Calculated properties

r2SCAN+D3(BJ) run on C14H4I6N4 (P-1) (remark: doubtful) finished: electron effective mass m* = 5.11 m_e
GGA-PBEsol run on HfRh4Ag2Si (P4/mmm) finished: atomic volume = 14.7 Å³/atom
MS2 run on MgPbSSe (R3m) finished: calculated direct band gap = 1.410 eV
PBEsol+DMFT run on CaCoAgSi2 (I-4m2) finished: highest long-lived on-site d-electron moment in the paramagnetic (PM) phase = 0.601 μB, largest equal-time local magnetic moment of any d shell = 1.485 μB, quasiparticle mass enhancement = 1.724
r²SCAN run on TiCo4Ge6 (I-42m) finished: ρ = 7.571 g cm⁻³, mean nearest-neighbor separation = 2.322 angstrom, lattice constant a = 6.096 angstrom, length of lattice vector c = 8.491 angstrom, average distance from the Ti site to its 16 nearest neighbors = 3.018 angstrom
GGA-PBEsol run on Mg2SnCdSe4 (C2/m), -1.5% equibiaxial strain in (010) finished: atomic volume = 22.0 Å³/atom
PBEsol+D3(BJ) run on Ca2CdO2I2 (C2/m) finished: calculated bandgap energy = 2.84 eV
GW (G0W0 from r2SCAN) run on C2N2Te3 (Pnma), at 1 GPa finished: calculated direct band gap = 2.879 eV